Calculated properties

Within DFT (r2SCAN), the Sc(Ti) defect in anatase (O₂Ti) (total magnetic moment 0 μB for q = +1 and 1 μB for q = 0) (remark: the same atoms are lower as another defect; the spin is unsure; may be a broken-symmetry spin state; the carrier's state changes on the way, so the curve is extrapolated; the carrier changes its orbital on the way; from an extrapolated curve; such barriers missed their lab check, and real ones can be far lower) is found to have a ΔEb for electron capture, q = +1 (classical, from potential energy curves along the configuration coordinate) of 0.58 eV and a nonradiative electron capture barrier in the Marcus approximation, charge state +1 before capture of 0.83 eV.

the gas-phase oxidative addition PtCl2(CO)2 + HI → PtHCl2I(CO)2 was studied in ωB97X-D3(BJ), where its I–H Mayer bond order in the product (broken bond) equals 0.02.

Within LAK on r²SCAN geometries, an O atom (bonded to 3 In and 2 Zn; to 2 In and 2 Zn without the defect; 3.27 Å from the defect) at an O vacancy (charge +2; the missing O was bonded to 2 In and 1 Zn; nearest metals In at 2.1 Å, Zn at 2.4 Å, In at 3.0 Å, Zn at 3.0 Å and In at 3.2 Å) in amorphous InZnO_x (In/Zn = 2/1) (remark: such values missed their lab check; a learned potential made the glass; includes a lasting rearrangement of the glass) is found to have a ¹⁷O C_Q of 1.52 MHz.

the reaction Co(acac)3* → Co(CH3C(O)CHC(CH2)O)(acac)2* + H* on Si-terminated CoSi2(111) precovered with 5.4 Cl per nm² (1.49 nm² cell, acac: acetylacetonate) was studied in harmonic transition-state theory on r²SCAN+rVV10//rev-vdW-DF2 (remark: the same calculation in rev-vdW-DF2 missed its lab check on clean surfaces' barriers; any barrier to entering the layer is left out; may be too fast, as any rise to the separated fragments isn't counted), where its log10 of the reactive sticking probability at 300 °C, assuming no blocking by the layer equals -6.4.

The band of the Al-O stretch of O bonded to Al and Hf (mixed with the Hf-O stretch of OH bonded to Hf; one mode per cell) at the reacting site after the step Hf-O-H* + AlMe3 → Hf-O-AlMe2* + CH4 (earlier: HfCl4 binds at O-H and loses Cl as HCl, then H2O replaces the grafted group's Cl with OH, releasing HCl (three times)) on α-cristobalite SiO2(101) with 4.9 single silanols per nm² (1.6 nm² cell) was studied in r²SCAN+rVV10 (remark: such values missed their lab check in r2SCAN+rVV10; the product may have lower forms; less sure, as it couples to atoms that were held), where its ω_harm equals 648 cm-1.

The Nᵢ-C(Si) complex in Si (total magnetic moment 0 μB for q = +1 and 1 μB for q = 0) was studied in HISS (remark: other motions may carry the capture; the carrier changes its orbital on the way; such barriers missed their lab check, and real ones can be far lower), where its nonradiative electron capture barrier in the Marcus approximation, charge state +1 before capture equals 0.32 eV.

The V(O)-Ti(Hf) complex in baddeleyite-type HfO₂ (minimum-energy configuration at every charge state) was studied in hybrid DFT (HSE06) (remark: the supercell may bias an open shell's anisotropy; not checked against measurements), where its formation energy relative to the unstrained crystal at -1.5% hydrostatic volume strain, defect charge 0 equals -69 meV, its formation energy relative to the unstrained crystal at +1.5% hydrostatic volume strain, defect charge 0 equals 66 meV, its formation energy at -2% (001) biaxial strain relative to the unstrained crystal, q = 0 equals -137 meV, its formation energy at +2% (001) biaxial strain relative to the unstrained crystal, q = 0 equals 49 meV, its change in defect formation energy at -1% strain under uniaxial stress along [100], charge state 0 equals -9 meV and its change in defect formation energy at +1% strain under uniaxial stress along [100], charge state 0 equals 5 meV.

Within r²SCAN+rVV10 on rev-vdW-DF2 geometries, an ordered monolayer of the phosphonic acid C12H24F3O3P (R-PO(OH)2 → RPO3H* + ½ H2, R = 12,12,12-trifluorododecyl) on bare Ir(111) substrate (areal density 3.93 nm⁻², 1-molecule supercell) (remark: not checked against measurements; a thicker slab probably binds a little more strongly) is found to have an energy of reaction per attached molecule starting from the unfunctionalised substrate and the gas (negative if downhill) of -2.52 eV.

Within hybrid DFT (HSE06), the Ti(Bi) defect in BiSbTe₃ (P2/m) (ordered phase of the alloy) (remark: an unsure finite-size correction; spin-orbit coupling matters here, and is left out; less sure for a partly filled d or f shell; a charge may not be stable; this method missed its lab check) is found to have an ε(+/0) − Ev of 0.07 eV, an Ec − ε(+/0) of 0.57 eV, an ε(0/-) − Ev of 0.62 eV and an Ec − ε(0/-) of 0.01 eV.

The etch step (*N)3Si(NH2) + HCl(g) → (*N)3SiCl + NH3(g) (HCl replacing NH2) on (10-10)-oriented β-Si₃N₄ covered by NH₂ and NH species at respective areal densities of 4.5 and 4.5 per nm² (1.32 nm² supercell) was studied in transition-state theory on rev-vdW-DF2//r²SCAN+rVV10 (remark: r2SCAN+rVV10 missed its lab check on barriers; a higher saddle may lie on the way; a lower path may exist; a proton is already shared or passed in the adsorbed state; the saddle covers only a later part of the step), where its base-10 logarithm of the first-order rate constant in s⁻¹ for reaction of the adsorbed reactant at 25 °C equals -9.8, its base-10 logarithm of the first-order rate constant in s⁻¹ for reaction of the adsorbed reactant at 250 °C equals -0.2 and its base-10 logarithm of the first-order rate constant in s⁻¹ for reaction of the adsorbed reactant at 600 °C equals 4.9.

Within r²SCAN ΔSCF on r²SCAN+rVV10 geometries, a surface Co atom (bonded to H and 9 Co, and to O of the adsorbate; 0.1 Å above the adsorbate-free surface's top heavy atom) beside the adsorbed product of the step OH* → O* + H* (earlier: OH is adsorbed alone) on bare Co(0001) (coverage 1.19 per nm²) (remark: the product may have lower forms; about the mean of a spin-split line) is found to have a XPS chemical shift of Co 2p3/2 from the substrate component of 0.01 eV, a ΔBE_initial(Co 2p3/2) vs. substrate peak of 0.00 eV and a final-state (screening) contribution to the Co 2p3/2 binding energy shift from the substrate line of 0.01 eV.

Within LC-ωPBE-D3(BJ)/SMD//B3LYP-D4 with no outer waters, the aqueous conversion of [Hf(C7H4O3)(H2O)6]²⁺ (square antiprismatic, singlet, ligand bound by 1 carboxyl O and 1 phenolic O) to [Hf(C7H5O3)(OH)(H2O)4]²⁺ (pentagonal bipyramidal, singlet, ligand bound by 1 carboxyl O and 1 phenolic O, protonated at carboxyl O) (balanced by liquid water; ligand, in any protonation state: salicylate) (remark: not checked against measurements) is found to have a ΔG° at 25 °C of -9.9 kJ mol⁻¹.

Within LDA on r²SCAN+rVV10 geometries, a Pca2_1 Hf₀.₅Zr₀.₅O₂(001) ferroelectric capacitor with RuAl(110) top and bottom electrodes in short circuit (8 cation planes thick, ordered alloy, CsCl-type RuAl strained to fit the film, abrupt single-domain model, polarization counted from cubic fluorite, with 1/2 F added for each outermost cation at its top interface, at the top electrode) (remark: the same calculation in r2SCAN+rVV10 missed its lab check; includes any change in the interface's bonding) is found to have a change in electron Schottky barrier height on polarization reversal (P away from minus toward the electrode) of -0.57 eV.

La on Hf's site next to Ti on Hf's site in HfZrO4 (Pc) (polar orthorhombic phase, Hf and Zr in alternate (001) planes, charge 0, spin 1/2, about C1 symmetry, nucleus: Zr with 7 O at 2.03 to 2.24 Å, 3.21 Å from the atom with the most spin) was studied in hybrid DFT (HSE06) (remark: hardly checked against measurements for such a metal; a lower, rearranged state exists; the isotropic part is numerically unsure by about 3 MHz; the isotropic part lacks core polarization), where its smallest-magnitude principal value of the ⁹¹Zr hyperfine tensor equals 2.88 MHz, its intermediate-magnitude principal value of the ⁹¹Zr hyperfine tensor equals 3.58 MHz and its zirconium-91 principal hyperfine coupling (largest in magnitude) equals 3.95 MHz.

Pd in place of one Nb atom 0.7 Å below the Si-terminated NbSi2(10-12) surface was studied in BEEF-vdW on rescaled rev-vdW-DF2 geometries (remark: the same calculation in rev-vdW-DF2 missed its lab check on pure metals), where its E_sub (Pd replacing Nb, solid Pd and Nb as references) equals 0.33 eV and its ΔE_seg (this site minus the equivalent site at 4.1 Å depth) equals -1.51 eV.

A Ga atom (bonded to 5 O; 2.52 Å from the defect) at interstitial H (charge -1; as a hydroxyl; nearest metals Ga at 2.2 Å, Zn at 2.5 Å, Ga at 2.5 Å, Ga at 2.7 Å and Ga at 3.1 Å) in amorphous GaZnO_x (Ga/Zn = 5/1) was studied in DFT (r2SCAN) (remark: such values missed their lab check; a learned potential made the glass; metals trap two of the electrons; includes a lasting rearrangement of the glass), where its quadrupole interaction constant C_Q of the ⁷¹Ga nucleus equals -22.4 MHz and its asymmetry parameter η of the electric field gradient tensor equals 0.27.

A neutral O atom on Sb's site in clean GaSb(110) surface (surface cell area 1.58 nm²) was studied in rev-vdW-DF2//r²SCAN+rVV10 (remark: r2SCAN+rVV10 missed its lab check; includes a rearrangement of the surface; the dopant has lost some of that site's bonds), where its segregation energy, 6th atomic layer → first (top) atomic layer (negative = favourable) equals -1.10 eV, its energy change on moving the atom from the sixth layer to the second layer equals -0.57 eV, its segregation energy from the sixth atomic layer to the third atomic layer, negative if favourable equals 0.04 eV and its segregation energy from the sixth to the fourth atomic layer, negative if favourable equals -0.10 eV.

Within r²SCAN-D4/SMD//B3LYP-D4, the aqueous cleavage of the Si-O bond of SiF3-OSiH3 (a cluster model of SiO2) by acetic acid (3 further explicit waters, etchant at 1 mol/L, associative path) (remark: this method missed its lab check) is found to have a ΔGRC relative to isolated reactants (T = 25 °C) of 22.6 kJ mol⁻¹, a Gibbs free energy of the first transition state (Si-O bond formation) relative to the separated reactants at 25 °C of 37.3 kJ mol⁻¹, a Gibbs free energy of the first intermediate (adduct) relative to the separated reactants at 25 °C of 8.1 kJ mol⁻¹, a ΔG‡(TS2) with respect to the separated reactants for Si–O bond formation at 25 °C of 26.1 kJ mol⁻¹, a free energy of intermediate 2 (an adduct) with respect to the isolated reactants at 25 °C of 9.9 kJ mol⁻¹ and a Gibbs free energy of TS3 (2 H transfers) relative to the separated reactants at 25 °C of 23.4 kJ mol⁻¹.

Within a mean-field microkinetic model on optB88-vdW//rev-vdW-DF2 (worse than guessing on published processes), thermal ALD of MoSi₂ films on a (10-11)-oriented, Si-terminated hexagonal MoSi₂ substrate by successive exposures to MoI₄ and SiH₃N(CH₃)₂ (doses: 10 Pa for 2 s then 100 Pa for 10 s, with 5 s purges) (remark: this model missed its lab check; growth from the precursor alone may be false; saturation is unsure, as dense layers rebuild the surface; unlimited, CVD-like growth from an endless supply of gas, off the film's composition, with solid C favoured) is found to have a net GPC (Mo, 300 °C) of 160 atoms/nm², a net GPC (Si, 300 °C) of 0.25 atoms/nm², a net GPC (Mo, 400 °C) of 2000 atoms/nm² and a net GPC (Si, 400 °C) of 4.0 atoms/nm².

Within RPBE on r²SCAN geometries, Ni-site P in amorphous Ni₅₀Ta₅₀ (averaged over sites) (remark: the same calculation in r2SCAN missed its lab check; a learned potential made the glass; only 2 sites gave a value; sites were chosen for an easy hop of the host's atom) is found to have a relative activation energy for vacancy hopping vs Ni (barrier difference less binding) of -0.71 eV.

(V_N + O) near the interface of polar-oriented GaN with overlying Si₃N₄ (depth 1.4 Å in a-Si₃N₄ from interface 2 with the N face (000-1) of GaN) was studied in TASK (remark: one site in one model; shallow levels aren't counted), where its equilibrium trap charge state with the Fermi level at Ev of GaN equals 1 e and its lowest-energy charge state with the Fermi level at the GaN CBM equals -1 e.

The Ge(Al)-Ca(Al) complex in α-Al₂O₃ (charge +2, spin 1, about C1 symmetry, nucleus: Al with 6 O at 1.80 to 2.15 Å, 5.86 Å from the atom with the most spin) was studied in PBEsol on HSE06 geometries (remark: the isotropic part lacks core polarization), where its ²⁷Al isotropic hyperfine coupling constant equals -7.08 MHz and its b(²⁷Al) = (A∥ − A_iso)/2 equals 0.08 MHz.

The Sc(Zr) defect in monoclinic O₂Zr (spin-1/2 center with charge 0 and roughly C1 symmetry) was studied in hybrid DFT (HSE06) (remark: a lower, rearranged state exists), where its total spin population on the O atoms equals 1.04 electrons, its total spin population on the Sc atoms equals -0.01 electrons and its total spin population on the Zr atoms equals -0.03 electrons.

Interstitial S (Sᵢ) diffusion in NTa (P-62m) (at the energy minimum S displaces one N atom and sits on its lattice site) was studied in DFT (r2SCAN) (remark: not checked against measurements; the small cell strains the interstitial, raising its energy; the small cell strains the saddle, raising its energy; a lower path may have been missed), where its classical migration barrier in the [001] direction (no zero-point correction) equals 4.68 eV and its zero-point-corrected activation energy for migration in the [001] direction equals 4.65 eV.

Within LAK on r²SCAN geometries, an In atom (bonded to 5 O; to 6 O without the defect; 2.48 Å from the defect) at an O vacancy (charge +2; the missing O was bonded to 3 In; nearest metals In at 2.3 Å, In at 2.4 Å, In at 2.5 Å, Zn at 3.2 Å and In at 3.4 Å) in amorphous 2:1:2 indium-gallium-zinc oxide (remark: such values missed their lab check, which had only other elements; a learned potential made the glass; includes a lasting rearrangement of the glass; the sign means little, as η is near 1) is found to have a ¹¹⁵In NQCC (C_Q) of 183 MHz.

An O atom (neighbours Ga at 1.87 Å (which has 4 O), Ga at 1.89 Å (4 O), Ga at 1.92 Å (5 O)) in amorphous GaZnO_x (Ga/Zn = 2/1) (quenched, defect-free, sample ID 6, 1 eV broadening applied, energy calibrant: measured ZnO peak) was studied in r²SCAN with a full core hole (remark: such values missed their lab check; a learned potential made the glass), where its oxygen K-edge photoabsorption onset (defined by σ reaching 0.25 Mb) equals 532.93 eV, its E_centroid (O K-edge XAS, 528–548 eV) equals 538.71 eV, its energy of the 1st of 2 peaks in the oxygen K-edge X-ray absorption spectrum equals 534.6 eV and its energy of the 2nd of 2 maxima in the oxygen K-edge X-ray absorption spectrum equals 538.9 eV.

Co_Cu at the Al-terminated θ-CuAl₂(001)/O-terminated α-quartz SiO₂(0001) coincidence interface (one solute per 1.08 nm² of interface, lattice-matched at 3:5 surface cells with a 15° twist, mismatch strain of 3.5% and -0.4% taken up by SiO₂) was studied in RPBE (remark: the same calculation in r2SCAN missed its lab check; an idealized interface, with no sites tried inside the SiO2; the partner has distorted; the conductor would break within itself first; the fracture surfaces are metastable; the bare oxygen-rich face may have a lower form), where its solute-induced change in the work of separation per solute atom in the Rice-Wang model, solute on the CuAl₂ side after fracture (negative = embrittling) equals 0.23 eV.

Within r²SCAN+rVV10, the (110) surface of zinc blende (F-43m) GaN (bare, lowest termination found) (remark: not checked against measurements) is found to have an Es of 2.26 J/m².

a Ge dangling bond (backed by three Ge) with added Cl near the interface of GeO2 on Ge(001) (1.4 Å into the Ge from interface 2) was studied in hybrid DFT (HSE06) (remark: one site in one model; the site was built around H, so may be tight; a lower structure may be missing; not checked against measurements), where its ΔE_pass (molecular Cl₂ reference, EF at Ge midgap, negative if exothermic) equals -0.66 eV and its E(products) − E(reactants) for passivation by HCl yielding 1/2 H₂, with εF at germanium midgap equals 0.32 eV.

Within r²SCAN+rVV10, the etch step *RuOCl + *Cl → RuOCl2(g) (the Ru is an adatom, and takes Cl from the terrace) on Ru(10-10) with a terrace Cl coverage of 1.1 nm⁻² (surface unit cell of 0.92 nm²) (remark: r2SCAN+rVV10's magnetism here may be an artefact; the open-shell product is less sure) is found to have a ZPE correction to ΔEr to the separated products of -0.04 eV.

Within r²SCAN+rVV10, the band of the bend of OH bonded to Al and Mo (mixed with the bend of NH bonded to three Al; one mode per cell) at the reacting site after the step O-H* + MoO2Cl2 → O-MoO2Cl* + HCl on AlN(10-10) with 1 ML OH atop surface Al and 1 ML H atop surface N (one per site) (0.9 nm² supercell) (remark: not checked against measurements; the product may have lower forms) is found to have an out-of-plane IR intensity per cell of 8.3 km/mol.

Within CCSD(T)//ωB97X-D3(BJ), gaseous GeMe3(NHMe) (name: trimethyl(methylamino)germane) (remark: not checked against measurements) is found to have a first vertical ionization energy of 8.43 eV and an IE_ad of 7.80 eV.